compound & space group & system & functional & remark & result \\
\hline
ZrO$_2$ on Al$_2$O$_3$ (both amorphous) & - & O vacancy (charge 0; 0.1 Å into the amorphous Al2O3 from the interface; nearest its centre are Al at 1.7 Å, Zr at 2.1 Å and Zr at 2.2 Å) in a stack & PBEsol on HSE06 geometries & atoms' shifts narrowly missed their lab check; one small model of the interface & defect-induced initial-state Al 2p core-level shift for one atom 3.4 Å from the defect center -0.06 eV; defect-induced initial-state O 1s core-level shift for one atom 3.5 Å from the defect center 0.00 eV; defect-induced initial-state Zr 3d core-level shift for one atom 3.5 Å from the defect center -0.22 eV \\
the aqueous conversion of [Sc(C6H6O7)(H2O)4]⁺ (distorted pentagonal bipyramidal, singlet, ligand bound by 1 alcohol OH and 2 carboxyl O, protonated at carboxyl O and coordinated alcohol O) to [Sc(C6H6O7)(H2O)5]⁺ (capped trigonal prismatic, singlet, ligand bound by 2 carboxyl O, protonated at alcohol O and carboxyl O) & - & balanced by liquid water; ligand, in any protonation state: citrate & r2SCAN-D4/SMD//B3LYP-D4 with no outer waters & not checked against measurements & standard free energy change ΔG° at 25 °C 22.3 kJ mol⁻¹ \\
RuTi & Pm-3m, No. 221 & palladium diffusing by the vacancy mechanism, substitutional on the Ti site, paired with V_Ti & optB86b-vdW on r2SCAN geometries & the same calculation in r2SCAN missed its lab check; may not be converged with the cell's size; an upper bound & diffusion activation energy at constant vacancy concentration 2.97 eV \\
clean (110) surface of tantalum & - & N atom (in C4H12NSi; bonded to 2 C and Si, and to Ta of the surface) of reacted SiMe2(NMe2)2 (split into C4H12NSi (on Ta), C2H5N (on Ta) and H (on Ta)), θ = 0.81 nm⁻² & r2SCAN+rVV10 & other products may be lower & d$_{min}$(N–C) 1.47 Å; longest N–C bond 1.48 Å; N-Si bond distance 1.86 Å; distance from adsorbate N to the bonded surface Ta atom 2.30 Å; height z (z = 0 at the top heavy atom of the adsorbate-free surface) 2.5 Å \\
silicon-doped Hf$_{0.25}$Zr$_{0.75}$O$_2$, monoclinic P21/c polymorph, 3.12% cation-site doping & - & zero external stress, random alloy modelled by one Zr$_{24}$Hf$_7$SiO$_{64}$ SQS & PBEsol & - & ⟨ε^S⟩, static relative permittivity 19.5; smallest principal value of ε$_r$^S (static) 16.4; middle eigenvalue of the static dielectric tensor at fixed strain 20.1; largest principal static ε$_r$ at constant strain 22.1 \\
clean (0001) surface of ruthenium & - & band of the antisymmetric C-H stretch of CH2 bonded to N and Ru (one mode per cell) at the reacting site after the step NMe2* → MeN=CH2* + H* (earlier: NMe2 is adsorbed alone), 1.0 nm² per periodic cell & r2SCAN+rVV10 & such values missed their lab check in r2SCAN+rVV10; the product may have lower forms & ω$_{harm}$ 2997 cm-1; anharmonicity-corrected wavenumber (Morse model) 2856 cm-1; harmonic wavenumber with deuterium substituted for hydrogen 2224 cm-1 \\
aqueous wet-etch step in which water, with help from H$_3$PO$_4$, breaks the Si-O bond of the low-k OSG model Si(CH$_3$)F$_2$-OSiH$_3$ & - & 3 additional explicit water molecules, 1 M etchant, associative mechanism & r2SCAN-D4/SMD//B3LYP-D4 & this method missed its lab check; the change with temperature is unreliable & log10(k$_{Eyring}$/s⁻¹) per bond at 80 °C with 1 mol/L etchant 3.2; log10(k$_{Eyring}$/s⁻¹) per bond at 160 °C with 1 mol/L etchant 3.1 \\
InGaZnO$_4$ (IGZO) & - & PKA on the O sublattice, layered Ga/Zn-ordered phase, b < a < c, coordinated to 1 Ga + 3 In, 182 atoms, T = 0 K, direction about 3° from [001] at 56° to the closest bond, passing 1.7 Å from the O atom 4.5 Å along the path & r2SCAN molecular dynamics & not checked against measurements & total formation energy of the relaxed defects left by a recoil of 15.7 eV 5.04 eV; total formation energy of the relaxed defects left by a recoil of 17.2 eV 5.07 eV \\
[TeF$_3$(OH)$_2$]− in water & - & spin singlet, distorted square-pyramidal coordination & ωB97M-V/SMD//B3LYP-D4 with no outer waters & - & IAO partial charge of Te 2.18 e; average IAO charge per F ligand -0.72 e; IAO charge per coordinated OH group (avg.) -0.52 e; IAO charge on the most positive H 0.406 e \\
AlN (aluminum nitride) & - & iridium at the aluminum position, total magnetic moment 1 μB for q = +1 and 2 μB for q = 0 & HISS & this method missed its lab check & (+/0) CTL above the VBM 2.62 eV; (+/0) CTL below the CBM 3.99 eV \\
GaSb & F-43m & in uniaxial strain normal to (100), lateral lattice held & PBEsol & not checked against measurements & theoretical strength in uniaxial strain, taken at the first true-stress peak 12.8 GPa; engineering tensile strain at peak stress 33 % \\
Zn$_{0.67}$Mg$_{0.33}$O in the layered hexagonal phase constrained to stay flat, with Se replacing 4.17% of the anions & - & zero external stress, random alloy modelled by one Zn$_{32}$Mg$_{16}$O$_{46}$Se$_2$ SQS & r2SCAN+rVV10 & the same calculation in HSE06 missed its lab check & calculated bandgap (counting any defect levels) 1.59 eV \\
zinc-blende ZnSe & F-43m & Cu on Zn's site, net spin 1 μB at charge 0 and 0 μB at charge -1 & DD-r2SCAN + one-dimensional multiphonon theory with HSE06 coupling & from an extrapolated curve; other routes probably dominate; such values missed their lab check badly, and real capture can be far faster & hole capture cross section by direct multiphonon emission at room temperature for the defect in charge state -1 2.7e-21 cm² \\
Ni$_2$Al$_3$ & P-3m1, No. 164 & He at a vacancy trap on the Ni sublattice, He adjacent to 8 Al and 5 Ni, E$_f$(vacancy) included, reference states: He gas for the solute, pure Ni for the removed atom & r2SCAN & not checked against measurements; a site further from the vacancy may bind it more & dissolution energy neglecting zero-point vibrations 3.85 eV; solution energy E$_{sol}$ including zero-point energy 3.94 eV \\
β-silicon nitride & - & palladium at the silicon position, charge +1, spin 1/2, about Cs symmetry, nucleus: Si with 4 N at 1.72 to 1.73 Å, 3.15 Å from the atom with the most spin, mean of 2 alike & HSE06 & the isotropic part lacks core polarization & isotropic hyperfine constant a(²⁹Si) -5.83 MHz; b(²⁹Si) (A∥ = a + 2b) -1.40 MHz \\
MgZnO$_2$ (Pmc2₁) containing 6.6×10²⁰ cm⁻³ In dopants on Zn sites (In occupancy of 3.12% of the Zn sites) & - & ordered alloy, neutral dopants in a periodic supercell, undoped r2SCAN lattice parameters & r2SCAN & not checked against measurements & change in Fermi level penetration into the conduction band caused by the spin–orbit interaction (undoped host, rigid-band model, matched electron concentration) 0.000 eV \\